* amorphous InGaZnO4, O atom (bonded to 1 In, 1 Ga and 1 Zn; to 1 In, 1 Ga and 2 Zn without the defect; 3.89 Å from the defect) at an O vacancy holding one H (charge -1; as H on metal; the missing O was bonded to 1 In, 1 Ga and 2 Zn; nearest metals Zn at 1.9 Å, Zn at 2.1 Å, In at 2.7 Å, Ga at 2.7 Å and Zn at 3.1 Å): r2SCAN meta-GGA (remark: such values missed their lab check; a learned potential made the glass; metals trap two of the electrons, and in HSE06 such forms are almost never as stable as charge +1) ¹⁷O QCC (C_Q) 3.69 MHz, electric field gradient asymmetry parameter 0.82
* amorphous In-Ga-O with In:Ga = 1:5, O atom (bonded to 3 Ga; 3.26 Å from the defect) at an O vacancy (charge 0; the missing O was bonded to 1 In and 2 Ga; nearest metals In at 1.5 Å, Ga at 1.8 Å, Ga at 2.5 Å, Ga at 3.4 Å and Ga at 3.7 Å): LAK on r²SCAN geometries (remark: such values missed their lab check; a learned potential made the glass) ¹⁷O QCC (C_Q) 4.47 MHz